Al(CH3)3 on N(CH3)2-precovered Mo(321) (3.6 N(CH3)2/nm²), A = 1.11 nm² by rev-vdW-DF2 (remark: the layer rearranges into a higher form than its reference, and a lower one may exist; an adsorbed state may be short-lived; it may split as it lands) -> smallest bond length between Al of the adsorbate and Mo of the surface 2.73 Å, smallest bond length between C of the adsorbate and Mo of the surface 2.28 Å, smallest bond length between H of the adsorbate and Mo of the surface 2.12 Å, length of the longest Al-C bond within the adsorbed species 2.24 Å